Calculated properties

monoclinic barium thiocyanate [C2/c]
functional: DD-RSH-CAM
bandgap calculated with the DD-RSH-CAM functional: 6.78 eV